According to DFT-HSE06, the neutral point defect Heᵢ in Ta₁₃Mo₃ (Amm2, orthorhombic) (simulation box of 32 atoms) has an average DOS within approximately ±0.4 eV of the Fermi level of 0.826 states/eV per atom.
At the DFT-PBEsol level, Ta3NbCo12 (Cmmm) shows an average DOS within approximately ±0.4 eV of the Fermi level of 1.078 states/eV per atom.
According to PET-MAD-S 1.6 (machine-learned potential), Cs₂BaI₄ (C2/m, monoclinic) has a bulk modulus B_0 of 11 GPa.
At the DFT-HSE06 level, the (001) face of Pt₂Cu (Pnma, orthorhombic) (film thickness 12.2 Å) shows a vacuum work function of 5.08 eV.
At the DFT-r2SCAN level, the neutral point defect Te(S) (site 2 of 2) in Hf₃S₂SeTe₃ (Cm, monoclinic) (27-atom supercell, referenced to the pure elements) (remark: doubtful: it includes the strain energy of another functional's geometry) shows a formation energy of 1.31 eV.
According to optB88-vdW, Ag₈In₃ (C2/m, monoclinic) (remark: doubtful: it includes the strain energy of another functional's geometry) has a ΔE_f of -0.01 eV/atom.
At the DD-r2SCANH level, Cs₅Nb₂S₄Br₉ (Immm, orthorhombic) shows a computed maximum bandgap in the neighbourhood of the Fermi energy of 4.289 eV and a computed ε(lowest unoccupied) − ε(highest occupied) of 4.289 eV.
According to DFT-PBEsol, the point defect Mo(Mn) in WMn₄Al (F4̄3m, cubic) (substituted fraction x = 1/16) has a unit-cell parameter a of 6.624 angstrom, an average bond length at the dopant site (6 nearest neighbors) of 2.394 angstrom and a ΔV/V (per-atom volumes) of 2.417 %.
According to vdW-DF-cx, the (100) face of CaPd₂GaGe (P4/nmm, tetragonal) (film thickness 4.2 Å) (remark: doubtful: it includes the strain energy of another functional's geometry) has a surface energy per unit area of 1.22 J m⁻².
At the DFT-r2SCAN level, InCoSb (F4̄3m, cubic) shows a unit-cell parameter a of 6.147 angstrom.
At the PET-OMat-S (machine-learned potential) level, Ga substituting for Mg (site 2 of 5) in Mg14InSn (P4/mmm) (1 in 28) shows a ΔE_sub of -0.24 eV.
According to DFT-r2SCAN, the point defect Sn(As) in Fr₃Cu₃As₂ (R3̄m, rhombohedral) (substituted fraction x = 1/8) has a total spin magnetic moment of the cell of 1 μ_B and a largest atomic spin magnetic moment of 0.134 μ_B.
According to DFT-r2SCAN, a neutral Sr vacancy (site 1 of 3) in Sr3TiRuO7 (I4mm) (48-atom cell) (remark: doubtful) has an average DOS within approximately ±0.4 eV of the Fermi level of 0.135 states/eV per atom, a near-E_F spin polarization of -86.45 % and a total spin magnetic moment of the cell of 10.1 μ_B.
At the DFT-PBEsol level, the (100) face of EuHfS₃ (Pnma, orthorhombic) (film thickness 14.1 Å) shows a surface energy per unit area of 0.75 J m⁻².
According to DFT-PBEsol, Sr₂ZnNBi (P2₁/m, monoclinic) (remark: without LO-TO splitting) has a highest optical phonon frequency at Γ of 606 1/cm.
At the DFT-HSE06 level, the (112̄0) face of AlGeO₃ (P3̄1m, trigonal) (film thickness 7.3 Å) shows a surface energy per unit area of 1.51 J m⁻².